Computed values

| crystal | case | functional | remark | electron affinity [eV] |
|---|---|---|---|---|
| antimony trisulfide | free-standing 2D crystal | DFT-HSE06 | - | 4.93 |
| chromium(III) chloride | free-standing 2D crystal | PW91 | - | 4.98 |
| gallium selenide | free-standing 2D crystal | vdW-DF-cx | - | 3.71 |
| GeSe | sheet | RPBE | doubtful: it relaxed to a cell whose proportions differ from the given one's by over 8% | 3.27 |
| molybdenum diselenide | free-standing 2D crystal | DFT-PBEsol | - | 3.96 |
| thallium iodide | free-standing 2D crystal | DFT-PBEsol | - | 2.64 |
| AsSbSeTe2 | free-standing 2D crystal | LAK | - | 4.17 |
| Hf2ZrS3Se3 | sheet | DFT-HSE06 | - | 4.86 |
| hafnium triselenide | free-standing 2D crystal | DFT-PBEsol | - | 5.01 |
| Sn2Ge2SeTe3 | free-standing 2D crystal | r2SCAN+rVV10 | doubtful | 3.62 |
| GaSBr | free-standing 2D crystal | DFT-PBEsol | - | 4.85 |
| GeP | sheet | DFT-HSE06 | - | 3.62 |